DFT results

Formula	Case	Functional	Remark	E⁰ vs. standard hydrogen electrode [V]
the aqueous half-reaction [Cu(CH2N5)2(H2O)3] + e⁻ ⇌ [Cu(CH2N5)2]⁻ + 3 H2O	ligand, in any protonation state: 5-aminotetrazolate	ωB97M-V/SMD//B3LYP-D4 with 12 explicit outer waters	the method's mean absolute error on like measurements is 0.19 V	0.45
the aqueous half-reaction [Cu(C2H3N)(H2O)4]²⁺ + e⁻ ⇌ [Cu(C2H3N)(H2O)3]⁺ + H2O	ligand, in any protonation state: acetonitrile	ωB97M-V/SMD//B3LYP-D4 with 12 explicit outer waters	the method's mean absolute error on like measurements is 0.19 V	0.38
aqueous half-reaction [Co(NO3)(H2O)5]²⁺ + e⁻ ⇌ [Co(NO3)(H2O)5]⁺	ligand, in any protonation state: nitrate	PBE0-D3(BJ)/SMD//B3LYP-D4 with 12 explicit outer waters	the method's mean absolute error on like measurements is 0.19 V	2.01
aqueous half-reaction [MoOCl2(OH)(H2O)2] + e⁻ ⇌ [MoCl2(OH)3(H2O)]⁻	-	PBE0-D3(BJ)/SMD//B3LYP-D4 with 12 explicit outer waters	the method's mean absolute error on like measurements is 0.19 V	-0.24
aqueous half-reaction [MoF5(H2O)] + e⁻ ⇌ [MoF5(H2O)]⁻	-	LC-ωPBE-D3(BJ)/SMD//B3LYP-D4 with no outer waters and a literature proton hydration energy	the same calculation in ωB97M-V/SMD missed its lab check; the method's mean absolute error on like measurements is 0.44 V	1.07
aqueous half-reaction [Cu(C3H2O4)2(H2O)]²⁻ + e⁻ ⇌ [Cu(C3H2O4)2(H2O)]³⁻	ligand, in any protonation state: malonate	r²SCAN-D4/SMD//B3LYP-D4 with 12 explicit outer waters	the method's mean absolute error on like measurements is 0.30 V	-0.56
aqueous half-reaction [Ce(C2H5NO2)(OH)(H2O)5]³⁺ + H2O + e⁻ ⇌ [Ce(C2H4NO2)(H2O)7]²⁺	ligand, in any protonation state: glycinate	r²SCAN-D4/SMD//B3LYP-D4 with 12 explicit outer waters	the method's mean absolute error on like measurements is 0.30 V; Ce's f orbital was held fixed, which can move it by several kJ/mol	0.79
aqueous half-reaction [RuF4(H2O)2] + e⁻ ⇌ [RuF4(H2O)2]⁻	-	ωB97M-V/C-PCM//B3LYP-D4 with no outer waters and a literature proton hydration energy	the same calculation in ωB97M-V/SMD missed its lab check	1.06
aqueous half-reaction [Fe(CN)6]³⁻ + e⁻ ⇌ [Fe(CN)6]⁴⁻	ligand, in any protonation state: cyanide	ωB97M-V/C-PCM//B3LYP-D4 with no outer waters and a literature proton hydration energy	the same calculation in ωB97M-V/SMD missed its lab check; a species' energy may be somewhat high, as it was relaxed in another filling of its open shell	-0.10
aqueous half-reaction [MoCl5(H2O)] + e⁻ ⇌ [MoCl5(H2O)]⁻	-	ωB97M-V/C-PCM//B3LYP-D4 with no outer waters and a literature proton hydration energy	the same calculation in ωB97M-V/SMD missed its lab check	2.18
aqueous half-reaction [MnO4]⁻ + e⁻ ⇌ [MnO4]²⁻	-	ωB97M-V/SMD//B3LYP-D4 with no outer waters and a literature proton hydration energy	this method missed its lab check; the method's mean absolute error on like measurements is 0.49 V	1.02
half-reaction [MoO(OH)$_2$(H$_2$O)$_3$]⁺(aq) + H⁺(aq) + e⁻ → [Mo(OH)$_3$(H$_2$O)$_3$]⁺(aq)	-	PBE0-D3(BJ)/SMD//B3LYP-D4 with no outer waters	the same calculation in ωB97M-V/SMD missed its lab check; the method's mean absolute error on like measurements is 0.38 V	-0.17
aqueous half-reaction [Ce(H2PO4)(H2O)8]³⁺ + e⁻ ⇌ [Ce(H2PO4)(H2O)7]²⁺ + H2O	ligand, in any protonation state: phosphate	ωB97M-V/SMD//B3LYP-D4 with 12 explicit outer waters	the method's mean absolute error on like measurements is 0.19 V	2.11
aqueous half-reaction [Ce(OH)(H2O)7]³⁺ + H⁺ + e⁻ ⇌ [Ce(H2O)8]³⁺	-	PBE0-D3(BJ)/SMD//B3LYP-D4 with 12 explicit outer waters	the method's mean absolute error on like measurements is 0.19 V	2.11
[Mo(OH)$_3$(H$_2$O)$_3$]⁺/⁰ couple in water	-	ωB97M-V/SMD//B3LYP-D4 with no outer waters and a literature proton hydration energy	this method missed its lab check; the method's mean absolute error on like measurements is 0.49 V	-0.50
aqueous half-reaction [Cu(OH)4]⁻ + e⁻ ⇌ [Cu(OH)4]²⁻	-	LC-ωPBE-D3(BJ)/SMD//B3LYP-D4 with no outer waters and a literature proton hydration energy	the same calculation in ωB97M-V/SMD missed its lab check; the method's mean absolute error on like measurements is 0.44 V	0.49
aqueous half-reaction [Cu(C2O4)2(H2O)]²⁻ + e⁻ ⇌ [Cu(C2O4)2]³⁻ + H2O	ligand, in any protonation state: oxalate	ωB97M-V/C-PCM//B3LYP-D4 with no outer waters and a literature proton hydration energy	the same calculation in ωB97M-V/SMD missed its lab check	-0.68
aqueous half-reaction [RuO2F2(OH)]⁻ + H2O + 2 H⁺ + 2 e⁻ ⇌ [RuF2(OH)3(H2O)]⁻	-	ωB97M-V/SMD//B3LYP-D4 with no outer waters	this method missed its lab check; the method's mean absolute error on like measurements is 0.49 V	1.26
aqueous-phase redox equilibrium [SbF(OH)$_5$]⁻ + 2 e⁻ + 2 H⁺ ⇌ [SbF(OH)$_3$]⁻ + 2 H$_2$O	-	DLPNO-CCSD(T)/CBS//B3LYP-D4 plus ωB97M-V/SMD solvation with no outer waters	the same calculation in ωB97M-V/SMD missed its lab check; the method's mean absolute error on like measurements is 0.29 V	0.40
electrochemical reduction of [SnF$_3$(H$_2$O)$_3$]⁺(aq) by 2 e⁻ to give [SnF$_3$]⁻(aq) with loss of 3 H$_2$O	-	ωB97M-V/SMD//B3LYP-D4 with 12 explicit outer waters	the method's mean absolute error on like measurements is 0.19 V	0.04
aqueous half-reaction [Ir(NH3)2(H2O)4]⁴⁺ + e⁻ ⇌ [Ir(NH3)2(H2O)4]³⁺	-	r²SCAN-D4/SMD//B3LYP-D4 with 12 explicit outer waters	the method's mean absolute error on like measurements is 0.30 V; a ligand is largely a radical, so the oxidation state is only formal	3.30
aqueous half-reaction [Cu(NH2OH)2(H2O)4]²⁺ + e⁻ ⇌ [Cu(NH2OH)2(H2O)]⁺ + 3 H2O	ligand, in any protonation state: hydroxylamine	ωB97M-V/SMD//B3LYP-D4 with no outer waters and a literature proton hydration energy	this method missed its lab check; the method's mean absolute error on like measurements is 0.49 V	0.77
aqueous half-reaction [Cu(CH3O3S)(H2O)5]⁺ + e⁻ ⇌ [Cu(CH3O3S)(H2O)3] + 2 H2O	ligand, in any protonation state: methanesulfonate	LC-ωPBE-D3(BJ)/SMD//B3LYP-D4 with no outer waters and a literature proton hydration energy	the same calculation in ωB97M-V/SMD missed its lab check; the method's mean absolute error on like measurements is 0.44 V	0.66
aqueous half-reaction [SnCl(H2O)5]³⁺ + 2 e⁻ ⇌ [SnCl(H2O)3]⁺ + 2 H2O	-	r²SCAN-D4/SMD//B3LYP-D4 with 12 explicit outer waters	the method's mean absolute error on like measurements is 0.30 V	0.24
aqueous half-reaction [Ru(C3H4N2)(H2O)5]³⁺ + e⁻ ⇌ [Ru(C3H4N2)(H2O)5]²⁺	ligand, in any protonation state: pyrazole	ωB97M-V/C-PCM//B3LYP-D4 with no outer waters and a literature proton hydration energy	the same calculation in ωB97M-V/SMD missed its lab check	1.62
the aqueous half-reaction [MoO3F(OH)]²⁻ + H2O + e⁻ ⇌ [MoO2F(OH)3]³⁻	-	r²SCAN-D4/SMD//B3LYP-D4 with no outer waters and a literature proton hydration energy	the same calculation in ωB97M-V/SMD missed its lab check; the method's mean absolute error on like measurements is 0.26 V	-2.22
aqueous half-reaction [VO(OH)(H2O)4]⁺ + e⁻ ⇌ [V(OH)3(H2O)3]	-	ωB97M-V/C-PCM//B3LYP-D4 with no outer waters and a literature proton hydration energy	the same calculation in ωB97M-V/SMD missed its lab check	0.24
aqueous half-reaction [Co(C2H4NO2)(H2O)4]²⁺ + e⁻ ⇌ [Co(C2H4NO2)(H2O)4]⁺	ligand, in any protonation state: glycinate	PBE0-D3(BJ)/SMD//B3LYP-D4 with 12 explicit outer waters	the method's mean absolute error on like measurements is 0.19 V	1.39
the aqueous half-reaction [SeO2(OH)2] + 2 H⁺ + 2 e⁻ ⇌ [SeO(OH)2] + H2O	-	PBE0-D3(BJ)/SMD//B3LYP-D4 with 12 explicit outer waters	the method's mean absolute error on like measurements is 0.19 V; a structure keeps a stray imaginary mode; a species often fell apart among outer waters	1.03
aqueous half-reaction [Cu(C4H4O6)(H2O)3] + e⁻ ⇌ [Cu(C4H4O6)(H2O)2]⁻ + H2O	ligand, in any protonation state: L-tartrate	ωB97M-V/SMD//B3LYP-D4 with 12 explicit outer waters	the method's mean absolute error on like measurements is 0.19 V	-0.20
aqueous half-reaction [Ir(NH3)3(H2O)3]⁴⁺ + e⁻ ⇌ [Ir(NH3)3(H2O)3]³⁺	-	PBE0-D3(BJ)/SMD//B3LYP-D4 with no outer waters and a literature proton hydration energy	the same calculation in ωB97M-V/SMD missed its lab check; the method's mean absolute error on like measurements is 0.38 V	2.93
aqueous half-reaction [MoOCl(OH)2(H2O)2] + e⁻ ⇌ [MoCl(OH)4(H2O)]⁻	-	PBE0-D3(BJ)/SMD//B3LYP-D4 with no outer waters and a literature proton hydration energy	the same calculation in ωB97M-V/SMD missed its lab check; the method's mean absolute error on like measurements is 0.38 V	-0.64